Computed values

| Formula | Space group | Case | Theory | Remark | Result |
|---|---|---|---|---|---|
| amorphous phase of In-Ga-Zn-O with 1:1:2 cation stoichiometry | - | H atom (neighbours Ga at 1.69 Å (which has 3 O), Zn at 1.88 Å (3 O), Zn at 1.89 Å (3 O); nearest O at 2.55 and 2.71 Å) at an O vacancy with one H 3.4 Å away (charge -1; as H on metal; the missing O was bonded to 1 Ga and 3 Zn; the metals nearest to the vacant site are Zn at 1.5 Å, Ga at 1.6 Å, Zn at 2.8 Å, Zn at 3.3 Å and Zn at 3.4 Å) | LAK on r2SCAN geometries | such values missed their lab check, which had only other elements; a learned potential made the glass; metals trap two of the electrons, and in HSE06 such forms are almost never as stable as charge +1; the sign means little, as η is near 1 | electric quadrupole coupling constant C_Q of the ²H nucleus 0.047 MHz; EFG asymmetry parameter η 0.92 |
| WF6 adsorbed on 4H-SiC(000-1), with one H on each top C atom | - | coverage 1.02 per nm², intact | r2SCAN+rVV10 | the gap nearly closes, so it's sensitive to the cell and method | deformation energy of the substrate 0.01 eV; deformation energy of the adsorbate 0.04 eV; adsorbate-surface interaction energy relative to the deformed fragments -0.46 eV; non-local dispersion part of the adsorption energy -0.21 eV |
| non-crystalline In-Ga oxide of metal composition In:Ga = 1:5 | - | O atom (bonded to 3 Ga; 3.39 Å from the defect) at interstitial H (charge +1; as a hydroxyl; nearest metals Ga at 2.4 Å, Ga at 2.5 Å, Ga at 2.6 Å, Ga at 2.8 Å and Ga at 3.1 Å) | r2SCAN | not checked against measurements; a learned potential made the glass; includes a lasting rearrangement of the glass; without the cell's charged background, about 0.2 eV higher per unit of positive charge; with the core hole its sign may differ | initial-state O 1s core-level binding energy shift relative to the O average in the defect-free film -0.01 eV; initial-state O 1s core-level binding energy shift relative to the same atom in the defect-free structure -0.33 eV |
| the gas-phase protolysis Ir(MeCp)(cod) + N2H4 → Ir(NH2NH)(cod) + MeCpH | - | MeCpH: 1-methylcyclopentadiene, cod: 1,5-cyclooctadiene | ωB97X-D3(BJ) | - | entropy of the singlet transition state relative to the separated reactants at 298 K and 1 bar -177.5 J/(mol K); zero-point energy correction to the activation enthalpy from separated reactants (singlet pathway) -5.8 kJ/mol |
| bare Ta(110) | - | ordered monolayer of the carboxylic acid C13H23F3O2 (R-COOH → RCOO* + ½ H2, R = 12,12,12-trifluorododecyl) | r2SCAN+rVV10 on rev-vdW-DF2 geometries | this kind of calculation missed its lab check; at one density or more, a carboxylate has bent over, and binds through its carbon too | surface density that minimises the energy per adsorbed molecule (3.26, 3.72 and 4.35 compared) 3.26 molecules/nm² |
| Al(CH3)3 adsorbed on Al-terminated γ-TiAl(110) precovered with 8.8 CH3 per nm² | - | 1.37 nm² cell | optB88-vdW//rev-vdW-DF2 | the same calculation in rev-vdW-DF2 missed its lab check on clean surfaces; the surface itself rearranges; an adsorbed state may be short-lived; it may split as it lands; the layer has a lower arrangement that the search missed; the search may have missed a lower arrangement of the layer; may include a further rebuilding of the surface; the layer is metastable; it binds differently on the clean surface | ΔE_ads relative to the clean surface (positive = weaker adsorption) 0.31 eV |
| SiCl₄(ads) → SiCl₃(ads) + Cl(ads) on Si-terminated NiSi₂(111), CH₂CHCH₂-precovered at 5.2 nm⁻² | - | 1.15 nm² cell | optB88-vdW//rev-vdW-DF2 | the same calculation in rev-vdW-DF2 missed its lab check on clean surfaces' barriers; the surface itself rearranges; the layer has a lower arrangement that the search missed; the search may have missed a lower arrangement of the layer; the barrier may be too low, as DFT didn't follow the whole path | reaction barrier measured from the adsorbed reactant 2.13 eV |
| diamond(111) with each topmost C atom bonded to one H atom | - | band of the C-H stretch of CH bonded to three C (5 modes per cell) at the reacting site before the step C-H* + Hf(NMe2)4 → C-Hf(NMe2)3* + HNMe2, 0.9 nm² cell | r2SCAN+rVV10 | - | harmonic wave number of the lowest-energy mode in the band 2915 cm-1; highest harmonic frequency in the band 2929 cm-1 |
| the reaction Cu(hfac)(cod)* + O* → Cu(cyclo[CH2CH2CHCHCH2CHCHCH])(hfac)* + OH* on Cu(111) | - | cod: 1,5-cyclooctadiene, hfac: hexafluoroacetylacetonate | rev-vdW-DF2 | this method puts whole depositions too far uphill | reaction energy for separately adsorbed reactants and products -0.13 eV |
| extra Ga atom in amorphous SiO₂ with one OH group per six Si | - | charge +2, mean over cells' lowest sites | r2SCAN | the glass is a bond-switching model | Ga Bader charge 1.46 e; total magnetic moment 1 μ_B |
| monoclinic ZrO₂ | - | Cl-on-O substitution complexed with a C-on-O substitution, charge 0, spin 1/2, on the O site with 4 Zr at a mean 2.21 Å and the O site with 3 Zr at a mean 2.09 Å, about C1 symmetry, nucleus: Zr with 6 O at 2.03 to 2.22 Å and 1 Cl at 2.44 Å, 4.71 Å from the atom with the most spin | PBEsol on HSE06 geometries | this charge is never the stable one; the isotropic part is numerically unsure by about 3 MHz; the isotropic part lacks core polarization | isotropic component of the ⁹¹Zr hyperfine tensor -13.7 MHz |
| Si–O cleavage reaction Si(OSiH₃)(CH₃)₂–OSiH₃ + HF₂⁻ + NH₄⁺ in water (cluster model of low-κ OSG) | - | 3 further explicit waters, etchant at 1 mol/L, its parts already together, associative path | r2SCAN-D4/SMD//B3LYP-D4 | this method missed its lab check; the change with temperature is unreliable | log10 of the reaction rate per bond in 1/s from the Eyring equation at 80 °C with the preassociated etchant complex at 1 M 0.5 |
| clean AlN(101̄0) surface | - | ordered monolayer of C6H6O (R-OH → RO* + H*, R = phenyl, H* on a surface anion), 2.59 molecules per nm², 2 per cell | r2SCAN+rVV10 on rev-vdW-DF2 geometries | not checked against measurements | energy change per molecule on reaction of the gas with the uncoated surface (negative if energy is released) -4.16 eV |
| lone Zr adatom at a square-microfaceted A step on Os(0001) | - | - | transition-state theory on r2SCAN+rVV10 | this method missed its lab check on barriers; the program warned about an electronic state; the prefactor is assumed, and may be tenfold off | rate constant k(25 °C) per path for descent of the step by the exchange mechanism 1.8e-05 s⁻¹; rate constant k(100 °C) per path for descent of the step by the exchange mechanism 0.051 s⁻¹; rate constant k(250 °C) per path for descent of the step by the exchange mechanism 430 s⁻¹; rate constant k(400 °C) per path for descent of the step by the exchange mechanism 65000 s⁻¹ |
| the reaction CH3OH* → CH2OH* + H* on Mo(110) precovered with 2.3 acac per nm² | - | 1.75 nm² cell, acac: acetylacetonate | harmonic transition-state theory on r2SCAN+rVV10//rev-vdW-DF2 | the same calculation in rev-vdW-DF2 missed its lab check on clean surfaces' barriers; the layer has a lower arrangement that the search missed; the barrier may be too high, as the path starts above the reactants' lowest state | log10(k1/s⁻¹), forward step, T = 200 °C 2.3; log10(k1/s⁻¹), forward step, T = 300 °C 4.1; log10(k1/s⁻¹), forward step, T = 400 °C 5.4; base-10 logarithm of the per-site reverse rate constant in s⁻¹ at 300 °C and unit coverages -0.1 |
| Ru | P63/mmc | ordered alloy with Nb on 1 of 16 Ru sites, neutral Ru15Nb cell of symmetry P-6m2, in tension along [0001], other stresses relaxed | r2SCAN | - | true axial stress σt under 11.1% tensile strain 39.4 GPa; true axial stress σt under 12.5% tensile strain 38.5 GPa; true axial stress σt under 15% tensile strain 37.1 GPa |
| NbP | #109 | free-standing 1.09 nm thick (112) film, 10 atomic layers, unlike faces with the top one Nb-terminated, with 3.4 O atoms/nm² adsorbed in an ordered layer on the top face, 300 K, current along [1-10] | RPBE on rescaled r2SCAN geometries | not checked against measurements | conductance per unit width in the ballistic limit (Fermi energy shifted by -0.2 eV) 1.57 G₀/nm; conductance per unit width in the ballistic limit (Fermi energy shifted by -0.1 eV) 1.68 G₀/nm; conductance per unit width in the ballistic limit (Fermi energy shifted by +0.1 eV) 2.22 G₀/nm; conductance per unit width in the ballistic limit (Fermi energy shifted by +0.2 eV) 3.12 G₀/nm |
| adlayer of dmap on Al-terminated Ni2Al3(10-11) | - | 1.93 nm² cell, dmap: 1-dimethylamino-2-propoxide | optB88-vdW//rev-vdW-DF2 | not checked against measurements; a forced packing, past saturation | mean formation energy per adsorbate at 4.7 per nm², referenced to CH₄(g), H₂O(g), NH₃(g) and H₂(g) 3.07 eV |
| non-crystalline Ga-Zn oxide of metal composition Ga:Zn = 1:2 | - | O atom (bonded to 3 Zn; 3.05 Å from the defect) at an O vacancy holding two H (charge +2; as one H on metal and a hydroxyl; the missing O was bonded to 1 Ga and 3 Zn; nearest metals Zn at 1.7 Å, Zn at 2.0 Å, Zn at 2.9 Å, Ga at 3.0 Å and Zn at 3.1 Å) | HSE06 on r2SCAN geometries | such values missed their lab check; a learned potential made the glass; includes a lasting rearrangement of the glass; the sign means little, as η is near 1 | NQCC C_Q for ¹⁷O 4.25 MHz |
| amorphous phase of In-Ga-Zn-O with 4:2:3 cation stoichiometry | - | O atom (neighbours Ga at 1.83 Å (which has 4 O), Zn at 2.00 Å (4 O), In at 2.11 Å (5 O); 2.72 Å from the defect) at an O vacancy (charge 0; the missing O was bonded to 2 In and 2 Zn; nearest metals Zn at 1.8 Å, In at 1.9 Å, Zn at 2.1 Å, In at 2.4 Å and Ga at 3.4 Å), 1 eV broadening, energy scale calibrated to ZnO's measured peak | LAK with a full core hole on r2SCAN geometries | such values missed their lab check; a learned potential made the glass | photon energy of the 5th of 5 absorption maxima at the oxygen K edge 547.3 eV |
| α-quartz SiO₂(101̄0) with a vicinal silanol density of 7.6 nm⁻² | - | etch step (*O)2SiF2 + HF(g) + HF(g) → (*O)SiF3 + *OH + HF(g) (HF breaking the Si-O back bond, with a second HF as the proton's relay; once the site has reacted with 1 HF), 1.31 nm² cell | r2SCAN+rVV10 | - | interatomic distance between the newly bonded Si and F atoms in the product 1.58 Å; interatomic distance between the newly bonded O and H atoms in the product 0.96 Å |
| the aqueous cleavage of the Si-B bond of SiF3-BH3⁻ (a cluster model of boron-doped silicon) by HF2⁻ | - | 3 further explicit waters, etchant at 1 mol/L, associative path | DLPNO-CCSD(T)/CBS//B3LYP-D4 plus ωB97M-V/SMD solvation | this method missed its lab check; continuum solvation is poor at so high a charge | ΔG of the reactant complex vs. separated reactants (25 °C) 38.6 kJ/mol; Gibbs free energy difference ΔG at 25 °C of transition state 1 (Si-F formation accompanied by H transfer) with respect to the sum of the isolated reactants 73.9 kJ/mol; relative Gibbs energy of intermediate 1 (adduct, 25 °C, separated reactants = 0) 70.1 kJ/mol; Gibbs energy ΔG of transition state 2 (transfer of hydrogen) relative to the infinitely separated reactants at 25 °C 111.7 kJ/mol; ΔG(IM2) relative to isolated reactants (adduct, T = 25 °C) 7.0 kJ/mol; Gibbs free energy change from the isolated reactants to transition state 3 (silicon–boron bond scission) at 25 °C 34.6 kJ/mol |
| non-crystalline In-Zn oxide of metal composition In:Zn = 1:5 | - | Zn atom (bonded to 4 O; 2.62 Å from the defect) at interstitial H (charge +1; as a hydroxyl; nearest metals Zn at 2.4 Å, Zn at 2.4 Å, Zn at 2.6 Å, Zn at 2.6 Å and In at 2.7 Å) | HSE06 on r2SCAN geometries | such values missed their lab check; a learned potential made the glass | C_Q(⁶⁷Zn) 17.3 MHz |
| non-crystalline In-Zn oxide of metal composition In:Zn = 1:1 | - | hydroxyl's O at an O vacancy holding two H (charge +2) | LAK on r2SCAN geometries | such values missed their lab check; a learned potential made the glass; some sites aren't minima in HSE06; some sites include a lasting rearrangement of the glass | mean absolute nuclear quadrupole coupling constant C_Q of oxygen-17 across 7 sites 4.78 MHz; unsigned ¹⁷O QCC (C_Q), min. over 7 sites 3.97 MHz; ¹⁷O C_Q magnitude (max of 7 sites) 5.95 MHz; site-to-site variation in the absolute ¹⁷O quadrupole coupling constant C_Q (1σ, 7 sites) 0.84 MHz |